DFT results

1. Li2NbO7SrTa (space group I4mm): DFT (PBEsol) mass density 5.744 g/cc, mean nearest-neighbour distance 2.028 angstrom